Simulation summary

| formula | case | theory | remark | result |
|---|---|---|---|---|
| amorphous InGaZnO₄ with a low mass density of 5.24 g cm⁻³ | O atom (bonded to 2 In and 2 Zn at 2.03 to 2.16 Å), defect-free, melt-quenched sample 2 | r2SCAN with semicore states | such values missed their lab check; a learned potential made the glass; the sign means little, as η is near 1 | ¹⁷O quadrupolar coupling constant C_Q 2.22 MHz |
| Ga₂O₃ in the amorphous phase | O atom (bonded to 3 Ga; 3.18 Å from the defect) at an O vacancy holding one H (charge +1; as H on metal; the missing O was bonded to 3 Ga; nearest metals Ga at 1.7 Å, Ga at 2.5 Å, Ga at 2.6 Å, Ga at 3.6 Å and Ga at 3.6 Å) | LAK on r2SCAN geometries | such values missed their lab check; a learned potential made the glass; includes a lasting rearrangement of the glass; the sign means little, as η is near 1 | ¹⁷O quadrupolar coupling constant C_Q 3.47 MHz |
| In-Ga-Zn oxide (amorphous, 5:1:6 metal atomic ratio) | O atom (bonded to 1 In and 3 Zn; 3.23 Å from the defect) at an O vacancy holding two H (charge 0; as two H on metals; the missing O was bonded to 2 In and 1 Ga; nearest metals Ga at 1.8 Å, In at 2.1 Å, Zn at 3.0 Å, In at 3.2 Å and Zn at 3.4 Å) | LAK on r2SCAN geometries | such values missed their lab check; a learned potential made the glass; includes a lasting rearrangement of the glass | ¹⁷O quadrupolar coupling constant C_Q -1.68 MHz |
| amorphous In2O3 | O atom (bonded to 4 In; 3.14 Å from the defect) at an O vacancy (charge 0; the missing O was bonded to 3 In; nearest metals In at 1.9 Å, In at 2.4 Å, In at 3.1 Å, In at 3.7 Å and In at 3.8 Å) | HSE06 on r2SCAN geometries | such values missed their lab check; a learned potential made the glass; the structure isn't a minimum in HSE06; it may ionize in a larger cell; includes a lasting rearrangement of the glass | ¹⁷O quadrupolar coupling constant C_Q 2.02 MHz |
| In-Ga-Zn oxide (amorphous, 2:1:1 metal atomic ratio) | O atom (bonded to 4 In at 2.10 to 2.25 Å), defect-free, melt-quenched sample 7 | HSE06 on r2SCAN geometries | such values missed their lab check; a learned potential made the glass | ¹⁷O quadrupolar coupling constant C_Q -1.07 MHz |
| amorphous In-Ga-Zn oxide (In:Ga:Zn = 1:1:2) | O atom (bonded to 1 Ga and 2 Zn at 1.85 to 1.93 Å), defect-free, quenched sample 1 | r2SCAN with semicore states | such values missed their lab check; a learned potential made the glass | ¹⁷O quadrupolar coupling constant C_Q 4.27 MHz |
| In-Ga-Zn oxide (amorphous, 10:1:1 metal atomic ratio) | O atom (bonded to 2 In and 1 Ga; 2.94 Å from the defect) at an O vacancy (charge 0; the missing O was bonded to 3 In; nearest metals In at 1.4 Å, In at 2.1 Å, In at 2.2 Å, In at 3.2 Å and In at 3.6 Å) | LAK on r2SCAN geometries | such values missed their lab check; a learned potential made the glass | ¹⁷O quadrupolar coupling constant C_Q 5.18 MHz |
| In-Ga-O in the amorphous phase (In:Ga at. ratio 1:1) | O atom (bonded to 2 In and 1 Ga; to 3 In and 1 Ga without the defect; 3.11 Å from the defect) at an O vacancy (charge +2; the missing O was bonded to 1 In and 3 Ga; nearest metals In at 2.0 Å, Ga at 2.3 Å, Ga at 2.5 Å, Ga at 2.6 Å and Ga at 2.9 Å) | r2SCAN | such values missed their lab check; a learned potential made the glass | ¹⁷O quadrupolar coupling constant C_Q 4.46 MHz; EFG tensor asymmetry 0.49 |
| In-Ga-Zn oxide (amorphous, 3:1:2 metal atomic ratio) | O atom (bonded to 4 In at 2.20 to 2.39 Å), defect-free, melt-quenched sample 7 | r2SCAN | such values missed their lab check; a learned potential made the glass | ¹⁷O quadrupolar coupling constant C_Q 3.43 MHz; EFG tensor asymmetry 0.61 |
| In-Ga-Zn oxide (amorphous, 1:3:6 metal atomic ratio) | O atom (bonded to 1 In, 1 Ga and 2 Zn; 3.00 Å from the defect) at an O vacancy (charge 0; the missing O was bonded to 1 Ga and 2 Zn; nearest metals Ga at 1.5 Å, Zn at 1.6 Å, Zn at 2.6 Å, Ga at 2.9 Å and Zn at 3.7 Å) | HSE06 on r2SCAN geometries | such values missed their lab check; a learned potential made the glass; includes a lasting rearrangement of the glass | ¹⁷O quadrupolar coupling constant C_Q 4.60 MHz |
| amorphous In-Ga-Zn oxide (In:Ga:Zn = 4:2:3) | O atom (bonded to 1 In, 1 Ga and 2 Zn; 2.93 Å from the defect) at an O vacancy (charge +2; the missing O was bonded to 2 In and 1 Ga; nearest metals In at 2.3 Å, In at 2.3 Å, Ga at 2.4 Å, Zn at 2.6 Å and Zn at 3.4 Å) | HSE06 on r2SCAN geometries | such values missed their lab check; a learned potential made the glass; the sign means little, as η is near 1 | ¹⁷O quadrupolar coupling constant C_Q -3.83 MHz |
| In-Ga-Zn oxide (amorphous, 2:1:2 metal atomic ratio) | O atom (bonded to 1 In, 1 Ga and 1 Zn; 3.19 Å from the defect) at an O vacancy (charge +2; the missing O was bonded to 1 In, 1 Ga and 1 Zn; nearest metals Zn at 2.3 Å, Ga at 2.7 Å, In at 3.0 Å, In at 3.1 Å and Ga at 3.4 Å) | HSE06 on r2SCAN geometries | such values missed their lab check; a learned potential made the glass; the sign means little, as η is near 1 | ¹⁷O quadrupolar coupling constant C_Q 5.45 MHz |
| In-Ga-Zn oxide (amorphous, 1:1:4 metal atomic ratio) | O atom (neighbours Zn at 1.87 Å (which has 4 O), Zn at 1.89 Å (4 O), Zn at 1.89 Å (5 O); 1.98 Å from the defect) at an O vacancy (charge +2; the missing O was bonded to 1 Ga and 3 Zn; nearest metals Zn at 1.8 Å, Zn at 2.3 Å, Zn at 2.3 Å, Ga at 2.3 Å and Ga at 3.2 Å) | HSE06 on r2SCAN geometries | such values missed their lab check; a learned potential made the glass; includes a lasting rearrangement of the glass | ¹⁷O quadrupolar coupling constant C_Q 3.74 MHz; EFG tensor asymmetry 0.26 |
| In-Ga-Zn oxide (amorphous, 1:2:1 metal atomic ratio) | O atom (bonded to 2 In and 2 Ga at 2.04 to 2.19 Å), defect-free, melt-quenched sample 2 | HSE06 on r2SCAN geometries | such values missed their lab check; a learned potential made the glass | ¹⁷O quadrupolar coupling constant C_Q -2.38 MHz |
| In-Ga-Zn oxide (amorphous, 3:2:1 metal atomic ratio) | O atom (bonded to 4 In; 2.64 Å from the defect) at an O vacancy holding two H (charge 0; as two H on metals; the missing O was bonded to 2 In and 1 Zn; nearest metals In at 2.0 Å, Zn at 2.3 Å, In at 2.4 Å, Ga at 2.8 Å and Ga at 3.4 Å) | r2SCAN | such values missed their lab check; a learned potential made the glass | ¹⁷O quadrupolar coupling constant C_Q 2.92 MHz; EFG tensor asymmetry 0.38 |
| amorphous Ga-Zn oxide (Ga:Zn = 1:1) | O atom (bonded to 1 Ga and 2 Zn; 3.07 Å from the defect) at an O vacancy holding one H (charge +1; as H on metal; the missing O was bonded to 2 Ga and 2 Zn; nearest metals Ga at 1.8 Å, Zn at 2.0 Å, Ga at 2.5 Å, Zn at 2.7 Å and Zn at 2.9 Å) | HSE06 on r2SCAN geometries | such values missed their lab check; a learned potential made the glass | ¹⁷O quadrupolar coupling constant C_Q -4.29 MHz |
| Ga-Zn-O in the amorphous phase (Ga:Zn at. ratio 1:5) | O atom (bonded to 2 Ga and 2 Zn at 1.84 to 2.13 Å), defect-free, melt-quenched sample 1 | r2SCAN with semicore states | such values missed their lab check; a learned potential made the glass | ¹⁷O quadrupolar coupling constant C_Q 0.71 MHz |
| In-Ga-Zn oxide (amorphous, 4:1:1 metal atomic ratio) | O atom (bonded to 2 In, 1 Ga and 1 Zn; 3.88 Å from the defect) at an O vacancy (charge +2; the missing O was bonded to 3 In and 1 Zn; nearest metals Zn at 2.1 Å, In at 2.4 Å, In at 2.7 Å, In at 2.8 Å and Ga at 3.2 Å) | HSE06 on r2SCAN geometries | such values missed their lab check; a learned potential made the glass; includes a lasting rearrangement of the glass | ¹⁷O quadrupolar coupling constant C_Q 2.58 MHz |
| amorphous In-Ga-Zn oxide (In:Ga:Zn = 2:3:1) | O atom (bonded to 1 In, 1 Ga and 1 Zn; 3.01 Å from the defect) at an O vacancy holding one H (charge -1; as H on metal; the missing O was bonded to 1 In, 2 Ga and 1 Zn; nearest metals Zn at 1.5 Å, Ga at 1.8 Å, Ga at 2.1 Å, Zn at 2.6 Å and In at 3.6 Å) | r2SCAN | such values missed their lab check; a learned potential made the glass; metals trap two of the electrons, and in HSE06 such forms are almost never as stable as charge +1; the sign means little, as η is near 1 | ¹⁷O quadrupolar coupling constant C_Q 4.43 MHz; EFG tensor asymmetry 0.91 |